bare Ru(0001), reaction [C4H9S]* + MoCl5 → Cl* + [C4H9S]MoCl4 at a full inhibitor layer of butanethiol (bound by BuSH → C4H9S* + ½ H2; 5.7 per nm²), 1.57 nm² cell, gas at 10 Pa / transition-state theory on rev-vdW-DF2//r²SCAN+rVV10 (remark: not checked against measurements; each molecule is taken to wait as the bound ion; from a constrained structure, not a true saddle; the adsorbed precursor is ionized, so this holds only at about one per cell; the top may be a constrained point on the way into the layer; with estimated vibrations) / log10 of the rate constant of the reaction from the adsorbed state in s⁻¹ (400 °C) -7.7
amorphous HfO2 with 6.7×10¹⁴ OH/cm², reaction O-H* + HfCp(NMe2)3 → O-Hf(C5H5)(NMe2)2* + HNMe2 (HfCp(NMe2)3 = (cyclopentadienyl)tris(dimethylamido)hafnium) at a full inhibitor layer of hexafluoroacetylacetone (enol) (bound by Hhfac + OH* → C5HO2F6* + H2O; 2.5 per nm²), 1.19 nm² cell, gas at 10 Pa / transition-state theory on rev-vdW-DF2//r²SCAN+rVV10 (remark: not checked against measurements; from a constrained structure, not a true saddle; one patch of a glass that a learned potential made; with estimated vibrations) / log10 of the rate constant of the reaction from the adsorbed state in s⁻¹ (250 °C) -39.0
SiO2(101) (α-cristobalite, 4.9 surface Cl/nm²), reaction BuSH → SBu* + H* (by S-H scission, opening one of the surface's Si-O bonds; BuSH = butanethiol), 1.63 nm² cell, gas at 10 Pa / transition-state theory on optB88-vdW//r²SCAN+rVV10 (remark: r2SCAN+rVV10 missed its lab check on sticking probabilities; a lower path may exist; with estimated vibrations) / log10 of the rate constant of the reaction from the adsorbed state in s⁻¹ (250 °C) -8.5
amorphous Al2O3 with 7.2×10¹⁴ OH/cm², reaction [C2H3O2]* + AlMe3 → Me* + [C2H3O2]AlMe2* (AlMe3 = trimethylaluminium) at a full inhibitor layer of acetic acid (bound by AcOH + OH* → C2H3O2* + H2O; 5.4 per nm²), less one molecule per cell,, 1.11 nm² cell, gas at 10 Pa / transition-state theory on rev-vdW-DF2//r²SCAN+rVV10 (remark: not checked against measurements; one patch of a glass that a learned potential made; the reference layer relaxed to a lower form; the slab has a lower form; with estimated vibrations) / log10 of the rate constant of the reaction from the adsorbed state in s⁻¹ (250 °C) -4.7
bare TiN(100), reaction Mo(PhEt)2 → C16H19Mo* + H* (by C-H scission, on the surface's metal atoms; Mo(PhEt)2 = bis(ethylbenzene)molybdenum) at a full inhibitor layer of butanal (bound by butanal → C4H7O* + ½ H2; 5.6 per nm²), less one molecule per cell,, 1.78 nm² cell, gas at 10 Pa / transition-state theory on optB88-vdW//r²SCAN+rVV10 (remark: not checked against measurements; from a constrained structure, not a true saddle; with estimated vibrations) / log10 of the rate constant of the reaction from the adsorbed state in s⁻¹ (250 °C) -9.9
clean tungsten (110) surface, reaction HfCl4 → HfCl3* + Cl* at a full inhibitor layer of butyltrihydroxysilane (bound by Si(nBu)(OH)3 → SiC4H11O3* + ½ H2; 5.4 per nm²), less one molecule per cell,, 1.48 nm² cell, gas at 10 Pa / transition-state theory on rev-vdW-DF2//r²SCAN+rVV10 (remark: not checked against measurements; from a constrained structure, not a true saddle; the inhibitors move aside, over an unknown barrier; the reference layer relaxed to a lower form; the top may be a constrained point on the way into the layer; with estimated vibrations) / log10 of the rate constant of the reaction from the adsorbed state in s⁻¹ (250 °C) -10.0
a-Si3N4 with 4.3 NH2/nm² and 4.3 NH/nm², reaction Ru(tmm)(CO)3 → Ru(tmm)(CO)2* + CO (Ru(tmm)(CO)3 = tricarbonyl(trimethylenemethane)ruthenium) at a full inhibitor layer of pivalic acid (bound by tBuCOOH + NH2* → C5H9O2* + NH3; 3.4 per nm²), less one molecule per cell,, 1.16 nm² cell, gas at 10 Pa / transition-state theory on ωB97M-V//r²SCAN+rVV10 (remark: not checked against measurements; an unconfirmed saddle; its edge-sharing tetrahedra may be unusually reactive; one patch of a glass that a learned potential made; the slab has a lower form; with estimated vibrations) / log10 of the rate constant of the reaction from the adsorbed state in s⁻¹ (250 °C) -11.8
clean copper (111) surface, reaction [C2H3O2]* + Zr(NMe2)4 → NMe2* + [C2H3O2]Zr(NMe2)3* (Zr(NMe2)4 = tetrakis(dimethylamido)zirconium) at a full inhibitor layer of acetic acid (bound by AcOH → C2H3O2* + ½ H2; 6.7 per nm²), less one molecule per cell,, 1.48 nm² cell, gas at 10 Pa / transition-state theory on optB88-vdW//r²SCAN+rVV10 (remark: not checked against measurements; from a constrained structure, not a true saddle; the top may be a constrained point on the way into the layer; with estimated vibrations) / log10 of the rate constant of the reaction from the adsorbed state in s⁻¹ (250 °C) 5.5